When the W/o-Hf$_{0.5}$Zr$_{0.5}$O$_2$/W stack in short circuit ((001)-oriented Pca2_1 film, (110)-oriented metal) (8 cation planes thick, ordered alloy, bcc W strained to fit the film, abrupt single-domain model, polarization counted from cubic fluorite, with 1/2 O removed for each outermost cation at its top interface, polarized away from the top interface, at the interface that the polarization points toward) is calculated with r2SCAN+rVV10 (remark: not checked against measurements), the distance from the film's outermost cations to the electrode's first plane is 2.55 Å, the buckling of the electrode's first plane is 0.34 Å, the Bader charge of the nearer half of the electrode is -0.10 e/nm², the mean Bader charge of the film's outermost O is -1.26 e and the greatest height of the film's O beyond its outermost cations is 0.89 Å.
We ran r2SCAN+rVV10 on the Ru/o-Hf$_{0.5}$Zr$_{0.5}$O$_2$/Ru stack in short circuit ((111)-oriented Pca2_1 film, (0001)-oriented metal) (6 cation planes thick, ordered alloy, hcp Ru strained to fit the film, abrupt single-domain model, polarization counted from cubic fluorite, with 1/2 O removed and 1/2 N added for each outermost cation at its top interface, polarized away from the top interface, at the interface that the polarization points toward) (remark: not checked against measurements) and found that its distance from the film's outermost cations to the electrode's first plane is 2.79 Å, its buckling of the electrode's first plane is 0.16 Å, its Bader charge of the nearer half of the electrode is -0.83 e/nm², its mean Bader charge of the film's outermost O is -1.27 e and its greatest height of the film's O beyond its outermost cations is 0.78 Å.